Calculated properties

compound  symmetry  method  E_form [eV per atom]
orthorhombic cobalt hafnium germanide (Co2HfGe)  Pnma  r2SCAN meta-GGA  -0.33
rhombohedral titanium tantalum mercury boride (Ti4Ta3Hg2B12)  R-3m  r2SCAN meta-GGA  -0.83
orthorhombic Ti2Hf4CsSi10Te2  Amm2  r2SCAN+rVV10  -0.67
tetragonal Cu6Ni2Tb3CsSi6As2  P-4m2  r2SCAN meta-GGA  -0.59
trigonal GaBiTeO6  P312  HSE06 hybrid DFT  -1.34
rhombohedral scandium niobium carbide (ScNbC2)  R-3m  r2SCAN meta-GGA  -0.74
cubic lanthanum scandium aluminum oxide (La3Sc2Al3O12)  Ia-3d  r2SCAN meta-GGA  -3.65
triclinic FeK2GeSi2O9  P-1  r2SCAN+U  -2.32
monoclinic chromium molybdate (Cr2Mo3O12)  C2/c  r2SCAN meta-GGA  -2.20
cubic Y4As3Te  Pm-3m  r2SCAN meta-GGA  -1.74
orthorhombic CuLa2CsTeSe3  Cmcm  r2SCAN+rVV10  -1.75
orthorhombic scandium titanium oxide (Sc2TiO5)  Pnma  r2SCAN meta-GGA  -3.63
trigonal calcium tin selenide (Ca2SnSe3)  P-3m1  r2SCAN meta-GGA  -1.65
CsTi3SnBi4  P6/mmm  r2SCAN+rVV10  -0.39
MgTiV2O8  C2/m  HSE06 hybrid DFT  -2.69
rhombohedral promethium tantalum carbide (PmTa25C26)  R-3  r2SCAN meta-GGA  -0.65